DFT results

rhombohedral PdCoO2(01-12) on monoclinic SrBi2O4(100) by r2SCAN+rVV10 with HSE06 band edges (remark: this method failed a lab check: a barrier's change between two metals on one substrate) => electron barrier height 0.93 eV, hole barrier height 2.60 eV